DFT results

Tl4WO5 [I4] was studied in r2SCAN+rVV10, where its ΔE_f equals -1.5 eV atom⁻¹.
Within r2SCAN, Ca6GeO8 [No. 225] is found to have a ΔE_f of -3.0 eV atom⁻¹.
2H-CoCuO2 was studied in r2SCAN+U, where its ΔE_f equals -1.1 eV atom⁻¹.
TlAgZn2As2Se4S2 [I222] was studied in r2SCAN, where its ΔE_f equals -0.4 eV atom⁻¹.
SnGeTeS [No. 160] was studied in r2SCAN+rVV10, where its ΔE_f equals -0.2 eV atom⁻¹.
Sr6CaBi2F10 [Cmmm] was studied in r2SCAN, where its ΔE_f equals -3.6 eV atom⁻¹.
Sr2PaP3 [Fddd] was studied in r2SCAN+rVV10, where its ΔE_f equals -1.4 eV atom⁻¹.
Within r2SCANh, TiLiOF3 [No. 7] is found to have a ΔE_f of -3.5 eV atom⁻¹.
Mo2Si2O7 [No. 12] was studied in r2SCANh, where its ΔE_f equals -2.4 eV atom⁻¹.
CrZnKO4F [No. 2] was studied in r2SCAN, where its ΔE_f equals -2.1 eV atom⁻¹.
Bi3In [No. 229] was studied in r2SCAN+rVV10, where its ΔE_f equals 0.0 eV atom⁻¹.
Within r2SCAN, Tc2MoW [No. 225] is found to have a ΔE_f of 0.1 eV atom⁻¹.
C12H11BNF3 [P1] was studied in r2SCAN+D4, where its ΔE_f equals -0.2 eV atom⁻¹.
ZnHgSi2As4 [No. 121] was studied in r2SCAN, where its ΔE_f equals -0.1 eV atom⁻¹.
CsSbAs [I-4] was studied in r2SCAN+rVV10, where its ΔE_f equals -0.4 eV atom⁻¹.
Within HSE06, PbSr2 [No. 194] is found to have a ΔE_f of -0.6 eV atom⁻¹.
TaScSrBaO6 [No. 216] was studied in r2SCAN, where its ΔE_f equals -3.5 eV atom⁻¹.
AlIrSi6 [No. 148] was studied in HSEsol, where its ΔE_f equals -0.3 eV atom⁻¹.
LiLuF4 [Pnma] was studied in r2SCAN, where its ΔE_f equals -3.9 eV atom⁻¹.
Within r2SCAN+rVV10, AlInNa2Ge4 [No. 9] is found to have a ΔE_f of -0.1 eV atom⁻¹.
Within r2SCAN+rVV10, Sm2O2Te [No. 139] is found to have a ΔE_f of -3.3 eV atom⁻¹.
Within HSE06, Hf2ON2 [No. 1] is found to have a ΔE_f of -2.3 eV atom⁻¹.
Within r2SCAN+rVV10, sodium lanthanum oxide (NaLaO2) [No. 141] is found to have a ΔE_f of -2.9 eV atom⁻¹.
CsRbMgGeTe4 [C2] was studied in r2SCAN+rVV10, where its ΔE_f equals -0.8 eV atom⁻¹.
Within r2SCAN, RhSbAs [No. 14] is found to have a ΔE_f of -0.6 eV atom⁻¹.
Within r2SCAN, NbTiBi2O7 [No. 5] is found to have a ΔE_f of -2.2 eV atom⁻¹.
Au2Sb2TeSe [No. 2] was studied in r2SCAN+rVV10, where its ΔE_f equals -0.1 eV atom⁻¹.
Within r2SCAN+rVV10, AlSrSiN3 [No. 9] is found to have a ΔE_f of -1.5 eV atom⁻¹.
Within r2SCAN, Hf2ONCl2 [No. 160] is found to have a ΔE_f of -2.4 eV atom⁻¹.
HgZn2 [Fd-3m] was studied in r2SCAN+rVV10, where its ΔE_f equals 0.1 eV atom⁻¹.
Y3AgCuAuTe6 [Cm] was studied in HSE06, where its ΔE_f equals -1.1 eV atom⁻¹.
When ZnGeAs2 (I-42d) is measured, the formation enthalpy is -73.2 kJ/mol. Within HSE06, zinc germanium diarsenide (ZnGeAs2) [No. 33] is found to have a ΔE_f of -0.2 eV atom⁻¹.